First-principles data

compound & case & functional & remark & result \\
\hline
N adatom on Rh(111) already carrying 7.0 Cl atoms/nm² & 1.01 nm² cell & rev-vdW-DF2 & this method missed its lab check on clean surfaces & reaction energy of formation from gaseous NH$_3$ and gaseous H$_2$ 1.34 eV; adsorption energy relative to that on the clean surface (positive = destabilized) 0.99 eV \\
CH2OH adsorbed on Co/Si-terminated CoSi(100) & - & RPBE//rev-vdW-DF2 & the same calculation in rev-vdW-DF2 missed its lab check & formation energy referenced to gas-phase CH$_4$, H$_2$O and H$_2$ 1.64 eV \\
interstitial F in amorphous In-Ga-Zn oxide (In:Ga:Zn = 1:3:6) & at a site where it rests at charge -1 as a fluoride ion, with F bonded to Zn at 2.06 Å, Ga at 2.17 Å, Zn at 2.19 Å, Zn at 2.37 Å, Fermi level at the conduction band minimum, against ½F2 & HSE06 & a learned potential made the glass; not checked against measurements; one site in one model & E$_f$ (q = -1) -2.92 eV \\
V_O near the orthorhombic Hf$_{0.5}$Zr$_{0.5}$O$_2$(100)/amorphous SiO$_2$ interface & 0.3 Å into the orthorhombic Hf0.5Zr0.5O2 from interface 1, at a site bonded to 1 Hf + 1 Si + 1 Zr, Fermi level at the VBM of orthorhombic Hf0.5Zr0.5O2, against O2 molecules & r2SCAN & one site in one model; not checked against measurements & E$_f$ (q = +2) -0.46 eV; E$_f$ (q = +1) 3.31 eV; E$_f$ (q = 0) 5.62 eV; E$_f$ (q = -1) 9.80 eV; E$_f$ (q = -2) 14.07 eV \\
water impurity in amorphous In$_2$O$_3$ (one extra H2O, in molecular form or as two OH groups) & at a site beside a void where it rests at charge 0 as two hydroxyls, with O bonded to In at 2.15 Å, In at 2.17 Å, In at 2.19 Å, and O bonded to In at 2.14 Å, In at 2.17 Å, Fermi level at the conduction band minimum, against water vapour & HSE06 & a learned potential made the glass; not checked against measurements, and a related check on crystals missed; without dispersion; one site in one model & E$_f$ (q = 0) -0.86 eV \\
Al(acac)Cl adsorbed on Al/Ni-terminated NiAl(110) & acac: acetylacetonate & RPBE//rev-vdW-DF2 & the same calculation in rev-vdW-DF2 missed its lab check & formation energy referenced to solid Al and gas-phase CH$_4$, H$_2$O, HCl and H$_2$ 3.15 eV \\
substitutional F at the O site in a-InGaZnO with In:Ga:Zn = 1:2:1 & at an O site originally bonded to Ga at 1.82 Å, Ga at 1.90 Å, In at 2.20 Å, Fermi level at the conduction band minimum, against ½F2 and ½O2 & HSE06 (relaxed in HSE06) & a learned potential made the glass; not checked against measurements; one site in one model & E$_f$ (q = +1) -0.66 eV \\
CH$_3$NHCH$_2$_ads on molybdenum (110) & - & optB88-vdW//rev-vdW-DF2 & the same calculation in rev-vdW-DF2 missed its lab check & formation energy referenced to gas-phase CH$_4$, NH$_3$ and H$_2$ 0.65 eV \\
incorporated water (one molecule, as H2O or two hydroxyls) in InGaZnO$_4$ glass cooled at 270 K ps⁻¹ & at a site beside a void where it rests at charge 0 as two hydroxyls, with O bonded to Ga at 1.85 Å, In at 2.09 Å, and O bonded to Zn at 1.96 Å, Zn at 2.01 Å, Zn at 2.15 Å, Fermi level at the conduction band minimum, against water vapour & DD-PBE0 & a learned potential made the glass; not checked against measurements, and a related check on crystals missed; without dispersion; one site in one model & E$_f$ (q = 0) -1.89 eV \\
CHCCHC_ads on ruthenium (10$\bar{1}$1) & - & r2SCAN+rVV10//rev-vdW-DF2 & the same calculation in rev-vdW-DF2 missed its lab check & reaction energy of formation from gaseous CH$_4$ and gaseous H$_2$ 3.67 eV \\
atomic H adsorbed on Ni/Si-terminated NiSi(111) precovered with 13.0 Si per nm² & 1.54 nm² cell & r2SCAN+rVV10//rev-vdW-DF2 & the same calculation in rev-vdW-DF2 missed its lab check on clean surfaces; the search may have missed a lower arrangement of the layer & E$_f$ [reference species: H$_2$(g)] -0.69 eV \\
SiClCH2CHCH2 adsorbed on Ni-terminated δ-Ni2Si(100) (axes b < a < c) & - & r2SCAN+rVV10//rev-vdW-DF2 & the same calculation in rev-vdW-DF2 missed its lab check & formation energy ΔE$_f$ with respect to gaseous CH$_4$, SiH$_4$, HCl and H$_2$ 0.16 eV \\
substitutional Cl at the O site in a-InGaZnO with In:Ga:Zn = 1:3:2 & at an O site originally bonded to Ga at 1.85 Å, In at 2.09 Å, In at 2.09 Å, Fermi level at the conduction band minimum, against ½Cl2 and ½O2 & HSE06 & a learned potential made the glass; not checked against measurements; one site in one model & E$_f$ (q = +1) 2.67 eV \\
Al(C2H5)2 adsorbed on Al/Co-terminated CoAl(110) & - & r2SCAN+rVV10//rev-vdW-DF2 & the same calculation in rev-vdW-DF2 missed its lab check; the slab's lower magnetic state isn't used & formation energy referenced to solid Al and gas-phase CH$_4$ and H$_2$ 1.25 eV \\
vacant N site near the junction of Si$_3$N$_4$ with the (001) surface of Si & 0.5 Å into the Si from interface 2, at a site bonded to 3 Si, Fermi level at the VBM of Si, against N2 molecules & HISS & one site in one model; not checked against measurements & E$_f$ (q = +1) 3.67 eV \\
SiH3SiH adsorbed on Sc/Si-terminated ScSi(010) (axes c < a < b) & - & r2SCAN+rVV10//rev-vdW-DF2 & the same calculation in rev-vdW-DF2 missed its lab check & reaction energy of formation from gaseous SiH$_4$ and gaseous H$_2$ -1.47 eV \\